Simulation summary

Calculations on HfSc2MgO6 (space group R3) with HSE06 yield a computed lowest direct band-gap energy E_dir of 6.487 eV. Calculations on B5Bi2As2Sb (space group R3m) (ε_biax = +1% in the (0001) plane) with PBEsol yield a computed lowest direct band-gap energy E_dir of 0.310 eV. With HSE06, we obtain for CuAu-ordered InCuS2 ((110) biaxial strain, ε∥ = +3%, ε⊥ = 0) a computed lowest direct band-gap energy E_dir of 1.023 eV, an elastic strain energy of 16.34 meV/atom and a mean in-plane stress σ∥ (positive = tensile) of 3.782 GPa. Experimentally, unstrained InCuS2 (I-42d) has a band gap of 1.55 eV (bulk). Calculations on LiBiSSe (space group R3m) with evGW@r2SCAN yield a computed lowest direct band-gap energy E_dir of 2.006 eV. Calculations on ScLi2NaP2 (space group P-3m1) with HSE06 yield a computed lowest direct band-gap energy E_dir of 1.834 eV. Calculations on Cd5MgSe6 (space group C222) with PBEsol yield a computed lowest direct band-gap energy E_dir of 0.806 eV. Calculations on La2GeMoO8 (space group I-4) (+2.4% biaxial strain in the (001) plane, other dimensions held) with HSE06 yield a computed lowest direct band-gap energy E_dir of 3.950 eV. With HSE06, we obtain for SnGe2Br6 (space group C2/m) a computed lowest direct band-gap energy E_dir of 2.646 eV.